Computed values

Compound; Space group; System; Method; Remark; Result
monoclinic Ga2O3; -; technetium substitutional on gallium, charge +3, spin 1/2, on the Ga site with 4 O at a mean 1.84 Å, about Cs symmetry, nucleus: Tc with 4 O at 1.73 to 1.76 Å, part of the defect and with the most spin; r2SCAN on HSE06 geometries; "transition-metal guests' couplings missed their lab check; the orbital term is left out, and may be large"; "isotropic hyperfine coupling constant a_iso of ⁹⁹Tc -144 MHz; ⁹⁹Tc dipolar hyperfine constant b (A∥ = a + 2b) 102 MHz"
wurtzite Al0.67Sc0.33N(0001) thin-film capacitor with its top and bottom Mo(110) electrodes shorted together; -; 8 cation planes thick, ordered alloy with zigzag chains of the rarer cation, bcc Mo strained to fit the film, abrupt single-domain model, with Al in place of all the outermost cations at its top interface, polarized toward the top interface, planes counted from the interface that the polarization points away from; r2SCAN+rVV10; not checked against measurements; "avg. cation Bader charge, cation plane no. 1 2.18 e; avg. cation Bader charge, cation plane no. 2 2.23 e; avg. cation Bader charge, cation plane no. 3 2.23 e; avg. cation Bader charge, cation plane no. 4 2.22 e; avg. cation Bader charge, cation plane no. 5 2.22 e; avg. cation Bader charge, cation plane no. 6 2.22 e"
3C-SiC (F-43m) at a substitutional Mg doping level of 7.6×10²⁰/cm³ (1.56% of C sites); -; ordered neutral dopants, r2SCAN lattice parameters of the pristine host, site symmetry 3m, spin-orbit coupling neglected; HSE06 on r2SCAN geometries; "not checked against measurements; another form is close in energy, and other methods may prefer it"; "shift with doping of the lowest-lying state of the split conduction band minimum (CBM) -0.008 eV; spectral weight of the lowest sublevel of the split CBM 61 %; ΔE of the second-lowest split CBM level (doped minus undoped) 0.033 eV; spectral weight of the second-lowest level formed by splitting of the conduction band edge E_c 32 %"
HfZrO4; Pc; Y on Zr's site next to interstitial H, polar orthorhombic phase, Hf and Zr in alternate (001) planes, charge -1, spin 1/2, about C1 symmetry, nucleus: O with 2 Hf at 2.13 to 2.28 Å and 2 Zr at 2.14 to 2.21 Å, 2.21 Å from the atom with the most spin; DD-PBE0 on HSE06 geometries; this charge is never the stable one; "isotropic ¹⁷O hyperfine constant A_iso -10.8 MHz; anisotropic ¹⁷O hyperfine coupling constant b (A∥ = a + 2b) -6.15 MHz; Voronoi spin population of the atom 0.053 electrons"